According to a photodiode's simulation (drift-diffusion, with HSE06's gap and carriers and r2SCAN's spectrum), tetragonal AlGaHgGeAs4 (P-42_1m) has a photodetector bandwidth of 69.37 GHz, a bandwidth-efficiency product (BEP) of 58.70 GHz, a saturation current density J_sat of 25072.0 A/cm² and a QE at 940 nm of 85 %.
At the optB86b-vdW level, rhombohedral Bi2Ag4Sr (R-3m) shows an enthalpy of formation of -0.21 eV/atom.
At the r²SCAN level, Sr2BiO4 (Pbam) shows an enthalpy of formation of -2.25 eV/atom.
According to HSE, trigonal CdBi4S7 (P-3m1) has a calculated min. direct gap of 1.35 eV.
According to r²SCAN, GaZr3N2 (P63/mmc) has a shear elastic modulus of 114 GPa and a Young's modulus E of 282 GPa.
At the r2SCAN with the gap of HSE06, with independent particles level, monoclinic SnGe2O6 (C2/c) shows a largest principal static electronic refractive index n(0) of 1.77 and an E0 (Wemple-DiDomenico model) of 10.3 eV.
At the PBE0 level, Zn2Ti3O8 (P-1) (remark: without LO-TO splitting) shows a highest phonon wavenumber at q = 0 (without LO–TO splitting) of 787 cm-1.
At the r²SCAN level, tetragonal Zr3GeO8 (I-42m) shows an enthalpy of formation of -3.27 eV/atom.